Computed values

GGA-PBEsol gives the Y2CN2O2 (11-20) surface (No. 164) (3.7 Å thick film) an ionization energy of 5.26 eV.
GGA-PBEsol predicts that the Be2HgZn3S6 (100) surface (No. 5) (5.6 Å thick film) has an ionization energy of 6.09 eV.
sX-LDA predicts that the BaSrBiAt (11-20) surface (No. 160) (10.0 Å thick film) has an ionization energy of 3.77 eV.
vdW-DF-cx predicts that the (100) surface of Ba2AgSbO6 (I4/m) (8.4 Å film) has an ionization energy of 5.32 eV.
r²SCAN predicts that Se substituting for F (2-fold site) in a sheet of PtOF2 (1 in 16) (remark: doubtful) has an ionization energy of 7.76 eV.
PBEsol+D3(BJ) gives the rhombohedral KO3I (11-20) surface (12.3 Å thick film) an ionization energy of 5.97 eV.
GGA-PBEsol predicts that the Ge5Si (10-10) surface (No. 189) (H-passivated thin film, t = 11.9 Å) has an ionization energy of 4.35 eV.
GGA-PBEsol predicts that the (001) surface of YAgSe2 (P212121) (6.8 Å film) has an ionization energy of 5.96 eV.
GGA-PBEsol gives the Cu2CdGeSe4 (110) surface (No. 31) (10.4 Å thick film) an ionization energy of 4.92 eV.
HISS gives the CaMg2S3 (010) surface (No. 71) (8.1 Å thick film) an ionization energy of 6.18 eV.
GGA-PBEsol predicts that the Rb2LiCoCl6 (11-20) surface (No. 164) (6.8 Å thick film) has an ionization energy of 5.69 eV.
HISS gives the K2ZrF6 (110) surface (No. 15) (11.3 Å thick film) an ionization energy of 9.54 eV.
HSEsol predicts that the ThPo2Br2 (001) surface (No. 12) (13.5 Å thick film) (remark: doubtful: this k-mesh is coarse for a metal) has an ionization energy of 5.09 eV.
r²SCAN gives the Cu2ZrS3 (001) surface (No. 12) (12.8 Å thick film) an ionization energy of 4.77 eV.
r2SCAN+D3(BJ) predicts that the (100) surface of ScZrTaO6 (P42nm) (7.2 Å film) has an ionization energy of 7.90 eV.
r2SCAN+D3(BJ) gives a sheet of GaAlSeS (P3m1) (1 layer) (remark: doubtful) an ionization energy of 5.73 eV.